Simulation summary

With HSE06 hybrid DFT, we obtain for Sn4NO [I41md, No. 109] an electronic density of states near the Fermi level (within about 0.4 eV) of 0.303 states/eV per atom.
Calculations on HfNi6Ge6 (hafnium nickel germanide) [P6/mmm, No. 191] with r2SCAN meta-GGA yield an electronic density of states near the Fermi level (within about 0.4 eV) of 0.550 states/eV per atom.
With r2SCAN meta-GGA, we obtain for intermetallic Zr4Ti4CuAg3 [Cm, No. 8] an electronic density of states near the Fermi level (within about 0.4 eV) of 0.760 states/eV per atom.
Calculations on intermetallic CoNi2Cu3Sn6 [P3m1, No. 156] with r2SCAN meta-GGA yield an electronic density of states near the Fermi level (within about 0.4 eV) of 0.462 states/eV per atom.